Calculated properties

At the r2SCAN meta-GGA level, the (110) surface of Zn4TeS3 (P-43m) shows a surface energy of 0.39 J/m².
At the r2SCAN meta-GGA level, the (010) surface plane of ditantalum silicide (Fddd) shows a surface energy of 2.61 J/m².
At the r2SCAN meta-GGA level, the (110) surface plane of T2-phase B<sub>2</sub>GeTa<sub>5</sub> shows a surface energy of 3.14 J/m².
At the r2SCAN meta-GGA level, the (121) surface plane of FeGeSi<sub>30</sub> (P1) (spin-paired calculation) (remark: may be polar) shows a surface energy of 1.44 J/m².
At the r2SCAN+rVV10 level, the (110) surface plane of Bi<sub>3</sub>O<sub>7</sub>Pt (C222<sub>1</sub>) shows a surface energy of 0.97 J/m².
At the r2SCAN+U level, the (001) surface plane of F<sub>5</sub>FeK<sub>2</sub> (C2/m) shows a surface energy of 0.28 J/m².
According to r2SCAN+rVV10, the (110) surface of Nb3As (P42/n) has a surface energy of 1.95 J/m².
According to r2SCAN meta-GGA, the (10-10) surface plane of NiAs-type chromium monoantimonide (P6<sub>3</sub>/mmc) has a surface energy of 1.11 J/m².
According to r2SCAN+rVV10, the (001) surface plane of CaGa(HPO<sub>4</sub>)(PO<sub>4</sub>)·2H<sub>2</sub>O (P2<sub>1</sub>) (alternative termination) (remark: perhaps lowered by a distortion) has a surface energy of 0.63 J/m².
According to r2SCAN+rVV10, the (001) surface plane of AgGaSe<sub>3</sub>Zn (I-42d) has a surface energy of 0.57 J/m².
At the r2SCAN meta-GGA level, the (01-15) surface plane of Pb<sub>4</sub>S<sub>3</sub>Se (R-3m) (remark: perhaps lowered by a distortion) shows a surface energy of 0.27 J/m².
At the r2SCAN meta-GGA level, the (10-12) surface plane of C<sub>4</sub>ScTa<sub>4</sub> (P-3m1) shows a surface energy of 2.53 J/m².
At the r2SCAN+D4 level, the (011) surface of AgCdBr3 (P21) shows a surface energy of 0.17 J/m².
According to r2SCAN meta-GGA, the (102) surface plane of IrSc<sub>3</sub>Si<sub>3</sub> (Pnma) has a surface energy of 1.70 J/m².
According to r2SCAN meta-GGA, the (110) surface plane of L12 GeNi<sub>3</sub> has a surface energy of 2.15 J/m².
At the r2SCAN meta-GGA level, the (130) surface plane of Sc<sub>4</sub>SeTe<sub>4</sub> (I4/m) shows a surface energy of 0.41 J/m².